| compound | symmetry | system | theory | remark | electron effective mass m* [m_e] |
|---|---|---|---|---|---|
| InAl4As4Sb | #8 | - | DFT-HSE06 | - | 0.11 |
| W4S6TeSe | Pm | - | r2SCAN+D3(BJ) | - | 0.41 |
| GaScInN3 | #9 | - | DFT-r2SCAN | - | 0.32 |
| Pb3ZnSTe3 | Amm2 | - | DFT-PBEsol | - | 0.18 |
| In2AlGa3Te5Se | #8 | - | r2SCAN+D3(BJ) | - | 0.22 |
| Cd2ZnSeTe2 | #119 | - | DFT-r2SCAN | - | 0.10 |
| AgHg2AlS4 | #121 | - | DFT-r2SCAN | - | 0.14 |
| MgBeSi2P4 | #82 | - | SCAN | - | 0.37 |
| Po2SO3 | #224 | - | DFT-r2SCAN | - | 0.15 |
| γ-InSe | R3m | sheet, 1 layer | SCAN+rVV10 | - | 0.19 |
| CsMgZn3P3 | #25 | - | DFT (LDA) | - | 0.23 |
| SrCa2Te3 | #71 | - | r2SCAN+D3(BJ) | doubtful | 0.35 |
| NaCu3ZrSe2S2 | #35 | - | DFT (LDA) | - | 0.29 |
| Sb7PS12 | #6 | - | rev-vdW-DF2 | - | 0.46 |
| H4AlInCl10 | #1 | - | rev-vdW-DF2 | - | 1.16 |
| CaAu2SiS4 | I222 | - | mBJ | - | 0.36 |